At the DFT-r2SCAN level, the (10-11) surface of VN in P63/mmc shows a surface energy σ of 2.90 J m⁻². At the DFT-r2SCAN level, the (110) surface of YMn2GaZr2N6 in Cm (remark: may be polar) shows a surface energy σ of 1.65 J m⁻². At the DFT-r2SCAN level, the (001) facet of Al₂Sr₃O₆ in I4/mmm shows a surface energy σ of 0.70 J m⁻². At the r²SCAN+rVV10 level, the (011̄2) facet of Hg₃P₂I₂ in R3̄m (remark: may be polar) shows a surface energy σ of 0.63 J m⁻².